Computed values

wurtzite GaN containing 16.7 at.% lanthanum relative to total cations, (0001) film, εxx = εyy = +1%, single SQS cell (Ga40La8N48), lowest unconstrained switching pathway found, 48 f.u. switched; PBEsol (remark: not checked against measurements); switching barrier 61.9 meV per formula unit
polar orthorhombic (Pca21) HfO2 with Gd on 6.25% of the cation sites and Nb on 6.25% of the cation sites, stress-free, one quasi-random Hf28Gd2Nb2O64 cell, uniform polarization reversal with oxygen crossing the cation planes, through Pbcm; HSE06 on r2SCAN+rVV10 geometries (remark: not checked against measurements); switching barrier 182.2 meV per formula unit